Calculations on C substituting for O in MgLa2GeO6 in R-3 (16.7% C) with LMBJ yield a net magnetic moment of the simulation cell (spin only) of 2 Bohr magnetons and a max. atomic spin moment ms of 0.807 Bohr magnetons.
Calculations on neutral Rh_S in rhombohedral NaRhS2 in R-3m, no. 166 (28 atoms per supercell) with DFT-r2SCAN yield a net magnetic moment of the simulation cell (spin only) of 1 Bohr magnetons and a max. atomic spin moment ms of 0.657 Bohr magnetons.
Calculations on S_Cl (2-fold site) in monoclinic AsBrCd3Cl2 in Pm, no. 6 (1 out of 8) with DFT-r2SCAN (remark: doubtful) yield a net magnetic moment of the simulation cell (spin only) of 0.333 Bohr magnetons and a max. atomic spin moment ms of 0.052 Bohr magnetons.
Calculations on Ir_In in β-indium monoselenide (1 out of 16) with DFT (LDA) (remark: doubtful) yield a net magnetic moment of the simulation cell (spin only) of 0.222 Bohr magnetons and a max. atomic spin moment ms of 0.100 Bohr magnetons.
With HLE16, we obtain for neutral H_i in trigonal Cl6KRb2Rh in P-3m1, no. 164 (30 atoms per supercell) a net magnetic moment of the simulation cell (spin only) of 1 Bohr magnetons and a max. atomic spin moment ms of 0.802 Bohr magnetons.
Calculations on Se_F in tetragonal KBrF4 (potassium tetrafluorobromate) in I4/mcm, no. 140 (1 out of 16) with DFT-PBEsol yield a net magnetic moment of the simulation cell (spin only) of 1 Bohr magnetons and a max. atomic spin moment ms of 0.463 Bohr magnetons.
Calculations on a neutral As vacancy in AsOF in P21 (36-atom cell) with DFT (LDA) yield a net magnetic moment of the simulation cell (spin only) of 1 Bohr magnetons and a max. atomic spin moment ms of 0.322 Bohr magnetons.
Calculations on a vanadium atom occupying a Ti lattice site in orthorhombic CsNaO3Ti in Cmcm, no. 63 (1 out of 8) with DFT-r2SCAN yield a net magnetic moment of the simulation cell (spin only) of 1 Bohr magnetons and a max. atomic spin moment ms of 0.773 Bohr magnetons.
With vdW-DF-cx, we obtain for N_O (3-fold site) in rhombohedral MgNi4O8 in R-3m, no. 166 (3.12% N doping) a net magnetic moment of the simulation cell (spin only) of 6.939 Bohr magnetons and a max. atomic spin moment ms of 1.356 Bohr magnetons.
With DFT-r2SCAN, we obtain for N_O (next to 3 Ni) in rhombohedral Ni3O7Zn in R-3, no. 148 (1 out of 28) a net magnetic moment of the simulation cell (spin only) of 1 Bohr magnetons and a max. atomic spin moment ms of 0.549 Bohr magnetons.
Calculations on Ga substituting for Pt in β-PtO2 in Pnnm (1 in 8) with DFT-r2SCAN yield a net magnetic moment of the simulation cell (spin only) of 0.930 Bohr magnetons and a max. atomic spin moment ms of 0.070 Bohr magnetons.
Calculations on N_O in rhombohedral Lu2O3 (lutetium oxide) in R-3c, no. 167 (1 out of 18) with DFT-r2SCAN yield a net magnetic moment of the simulation cell (spin only) of 1 Bohr magnetons and a max. atomic spin moment ms of 0.705 Bohr magnetons.
With r2SCAN+rVV10, we obtain for neutral H_i in monoclinic Ca5CoO6 in C2/m, no. 12 (36 atoms per supercell) a net magnetic moment of the simulation cell (spin only) of 8 Bohr magnetons and a max. atomic spin moment ms of 2.662 Bohr magnetons.
Calculations on Sb substituting for Te (site 2 of 4) in Cd5ZnSe2Te4 in P3m1 (1 in 16) with TASK (remark: doubtful: the moment doesn't fit the electron count, so bands are partly filled on this k-mesh) yield a net magnetic moment of the simulation cell (spin only) of 0.849 Bohr magnetons and a max. atomic spin moment ms of 0.195 Bohr magnetons.
Calculations on Cd_Ga in orthorhombic GaNO2Zn2 in Cmc2_1, no. 36 (1 out of 6) with DFT-r2SCAN yield a net magnetic moment of the simulation cell (spin only) of 1 Bohr magnetons and a max. atomic spin moment ms of 0.315 Bohr magnetons.
Calculations on neutral Vac_Ga in tetragonal GaLi2Se4Tl in I-4, no. 82 (64 atoms per supercell) with DFT-r2SCAN yield a net magnetic moment of the simulation cell (spin only) of 1 Bohr magnetons and a max. atomic spin moment ms of 0.194 Bohr magnetons.
With DFT-PBEsol, we obtain for Ni_Mg in magnesium metasilicate post-perovskite in Cmcm, no. 63 (1 out of 10) a net magnetic moment of the simulation cell (spin only) of 2 Bohr magnetons and a max. atomic spin moment ms of 1.505 Bohr magnetons.
With HSE03, we obtain for Ti_Np in cubic NpN (neptunium nitride) in Fm-3m, no. 225 (1 out of 16) a net magnetic moment of the simulation cell (spin only) of 50.42 Bohr magnetons and a max. atomic spin moment ms of 2.877 Bohr magnetons.
With r2SCAN+rVV10, we obtain for Ag_Cd (next to 4 S) in monoclinic CdS2SeZn2 in Cm, no. 8 (1 out of 6) (remark: doubtful) a net magnetic moment of the simulation cell (spin only) of 0.247 Bohr magnetons and a max. atomic spin moment ms of 0.028 Bohr magnetons.
Calculations on Ge_Al (next to 1 As and 3 P) in monoclinic ordered AlP0.4As0.4Sb0.2 in Cm, no. 8 (1 out of 15) with DFT-PBEsol (remark: doubtful) yield a net magnetic moment of the simulation cell (spin only) of 0.251 Bohr magnetons and a max. atomic spin moment ms of 0.037 Bohr magnetons.
Calculations on In substituting for Mn (site 2 of 2) in MnSb2Te4 in P-1 (1 in 4) with DFT-PBEsol (remark: not the ground state; doubtful: the moment doesn't fit the electron count, so bands are partly filled on this k-mesh) yield a net magnetic moment of the simulation cell (spin only) of 14.45 Bohr magnetons and a max. atomic spin moment ms of 4.171 Bohr magnetons.
With DFT-r2SCAN, we obtain for Sn_Sb in tetragonal ordered InP0.25As0.25Sb0.5 in P-4m2, no. 115 (1 out of 8) (remark: doubtful) a net magnetic moment of the simulation cell (spin only) of 0.259 Bohr magnetons and a max. atomic spin moment ms of 0.060 Bohr magnetons.
With DFT-PBEsol, we obtain for Cd6Zn2S2AsSe5 in Pm (close pair) (remark: doubtful) a net magnetic moment of the simulation cell (spin only) of 0.158 Bohr magnetons, a max. atomic spin moment ms of 0.033 Bohr magnetons and a binding energy Eb of the defect pair (negative for attraction) of -0.278 eV.
With r2SCAN+D3(BJ)-ATM, we obtain for S_Cl (3-fold site) in orthorhombic Cl3NY2 in Pbcn, no. 60 (1 out of 12) a net magnetic moment of the simulation cell (spin only) of 1 Bohr magnetons and a max. atomic spin moment ms of 0.703 Bohr magnetons.